Computed values

PBEsol on HSE06 geometries run on 4H-SiC (P63mc), Ti on Si's site next to interstitial N, 4H polytype, charge +2, spin 1/2, on the quasi-cubic site of Si, about Cs symmetry, nucleus: C with 3 Si at 1.85 to 1.87 Å and 1 Ti at 1.96 Å, 2.71 Å from the atom with the most spin, mean of 2 alike finished: ¹³C Fermi contact term a = 10.3 MHz, dipolar ¹³C hyperfine coupling constant T (A∥ = a_iso + 2T) = 4.06 MHz, local spin population from Voronoi analysis = 0.036 electrons
DD-PBE0 on HSE06 geometries run on C (Fd-3m, cubic), Mg_C-H_i associate, charge +1, spin 1, about C3v symmetry, nucleus: C with 3 C at 1.47 to 1.53 Å and 1 Mg at 1.83 Å, with the most spin, mean of 3 alike finished: ¹³C Fermi contact term a = 24.9 MHz, dipolar ¹³C hyperfine coupling constant T (A∥ = a_iso + 2T) = 24.3 MHz, local spin population from Voronoi analysis = 0.389 electrons
DD-PBE0 on HSE06 geometries run on m-ZrO2, C_O-C_O associate, charge +1, spin 1/2, on the O site with 3 Zr at a mean 2.09 Å and the O site with 3 Zr at a mean 2.09 Å, about C1 symmetry, nucleus: C with 1 C at 1.29 Å and 3 Zr at 2.33 to 2.67 Å, part of the defect and with the most spin finished: ¹³C Fermi contact term a = -1.61 MHz, dipolar ¹³C hyperfine coupling constant T (A∥ = a_iso + 2T) = 19.0 MHz, local spin population from Voronoi analysis = 0.240 electrons
r2SCAN on HSE06 geometries run on HfZrO4 (Pc), C on O's site next to Y on Zr's site, polar orthorhombic phase, Hf and Zr in alternate (001) planes, charge 0, spin 1/2, on the O site with 2 Hf and 1 Zr at a mean 2.11 Å, about C1 symmetry, nucleus: C with 1 O at 1.42 Å, 2 Hf at 2.17 to 2.21 Å, 1 Y at 2.52 Å and 1 Zr at 2.73 Å, part of the defect and with the most spin (remark: this charge is never the stable one; in a test radical the isotropic part was over 25% off the all-electron value) finished: ¹³C Fermi contact term a = 103 MHz, dipolar ¹³C hyperfine coupling constant T (A∥ = a_iso + 2T) = 62.2 MHz
DD-PBE0 on HSE06 geometries run on α-Al2O3 (R-3c, rhombohedral), C_Al-Ga_Al associate, charge +3, spin 1, about C1 symmetry, nucleus: C with 3 O at 1.29 to 1.30 Å, part of the defect, 2.85 Å from the atom with the most spin finished: ¹³C Fermi contact term a = -0.07 MHz, dipolar ¹³C hyperfine coupling constant T (A∥ = a_iso + 2T) = 0.56 MHz, local spin population from Voronoi analysis = 0.001 electrons
r2SCAN on HSE06 geometries run on ferroelectric orthorhombic HfO2, C_O-Zr_Hf associate, charge +1, spin 1/2, on the O site with 4 Hf at a mean 2.18 Å, about C1 symmetry, nucleus: C with 1 O at 1.43 Å, 3 Hf at 2.22 to 2.52 Å and 1 Zr at 2.25 Å, part of the defect and with the most spin (remark: the electron may be partly the host's own; in a test radical the isotropic part was over 25% off the all-electron value) finished: ¹³C Fermi contact term a = 115 MHz, dipolar ¹³C hyperfine coupling constant T (A∥ = a_iso + 2T) = 65.0 MHz
HSE06 hybrid DFT run on AlN, C_N-Ge_Al associate, charge +1, spin 1/2, about Cs symmetry, nucleus: C with 1 Ge at 1.89 Å and 3 Al at 1.97 to 2.10 Å, part of the defect and with the most spin finished: ¹³C Fermi contact term a = 28.1 MHz, dipolar ¹³C hyperfine coupling constant T (A∥ = a_iso + 2T) = 55.7 MHz, local spin population from Voronoi analysis = 0.613 electrons, spin-up minus spin-down s occupation in the atom's PAW sphere = 0.015 electrons, p contribution to the site's PAW-sphere spin magnetisation = 0.313 electrons